First-principles data

At the r²SCAN level, Hg<sub>5</sub>O<sub>4</sub>Br<sub>2</sub> [Ibam, #72] shows a r2SCAN band gap without spin-orbit coupling of 0.40 eV.
At the r²SCAN level, Y8ZnC4 [C2/m] shows a distance between the nearest yttrium and carbon atoms of 2.46 Å and a distance between the nearest yttrium and zinc atoms of 3.49 Å.
At the HSE level, In<sub>2</sub>Se<sub>3</sub> [I4<sub>1</sub>md, #109] shows a calculated minimum direct energy gap of 2.27 eV and a calculated E<sub>g</sub>^SOC of 2.18 eV. In experiments on In2Se3 (phase not stated), the smallest direct gap is 1.42 eV (direct). In experiments on In2Se3 (α), the band gap is 1.2 eV.
According to r²SCAN, La<sub>2</sub>Pt<sub>9</sub>In [Cmmm, #65] has an In quadrupolar coupling constant C<sub>Q</sub> (absolute value) of 306 MHz and a maximum indium nuclear quadrupole resonance (NQR) frequency of 47.7 MHz.
At the r2SCAN+rVV10 level, PaAsS4 [C2] shows a 3p orbital population per S atom (occupied states) of 4.3 and a sulfur 3p band centre (filled states only, valence band top at zero) of -2.17 eV.
At the r²SCAN level, Ni<sub>6</sub>RuPt [P4/mmm, #123] shows a (ρλ)_max (worst transport axis) of 8.14 ×10⁻¹⁶ Ω m² and a current spin polarisation P of 50 %.
According to r²SCAN, La<sub>8</sub>InAl<sub>7</sub>O<sub>24</sub> [Pm-3m, #221] has a principal EFG component V<sub>zz</sub> at the La site of 2.65 ×10²¹ V/m², an asymmetry parameter η of the La EFG tensor of 0.00, a La quadrupolar coupling constant C<sub>Q</sub> (absolute value) of 13.2 MHz, a maximum lanthanum nuclear quadrupole resonance (NQR) frequency of 2.83 MHz and a principal EFG component V<sub>zz</sub> at the In site of 0.00 ×10²¹ V/m².
According to r²SCAN, Hf2TiO6 [P42/mnm] has a 5d orbital population per Hf atom (occupied states) of 1.6, a hafnium 5d band centre (filled states only, valence band top at zero) of -3.53 eV, a 3d orbital population per Ti atom (occupied states) of 1.9, a titanium 3d band centre (filled states only, valence band top at zero) of -3.49 eV, a 2p orbital population per O atom (occupied states) of 4.9 and an oxygen 2p band centre (filled states only, valence band top at zero) of -2.53 eV.
At the r²SCAN level, HfMo<sub>4</sub> [C2/m, #12] shows a density of states at the Fermi level of 0.54 per eV per atom.
According to r²SCAN, Ca<sub>2</sub>PdZn<sub>3</sub>Ge<sub>4</sub> [P-4m2, #115] has a volume-specific absorption cross-section σ<sub>abs</sub>/V of a small sphere in H₂O (400–700 nm) of 17 μm²/μm³ and a volume-specific absorption cross-section σ<sub>abs</sub>/V of a small sphere in H₂O (700–1350 nm) of 5.4 μm²/μm³.
At the r²SCAN level, Ba<sub>3</sub>Dy<sub>2</sub>O<sub>5</sub>Cl<sub>2</sub> [I4/mmm, #139] shows a m<sub>e</sub>* (DOS) of 0.67 mₑ, an effective conduction band density of states (300 K) of 1.4e+19 cm^-3, a CB1–CB2 separation of 0.31 eV, an effective hole mass of 1.3 mₑ, a hole density-of-states effective mass of 3.9 mₑ and a N<sub>V</sub> (300 K) of 1.9e+20 cm^-3.
According to r2SCAN+U, monoclinic PbGa₂UI₈ [P2/m] has an average Pb Bader charge of 1.04 e, an average Ga Bader charge of 0.59 e, an average U Bader charge of 2.01 e and an average I Bader charge of -0.53 e.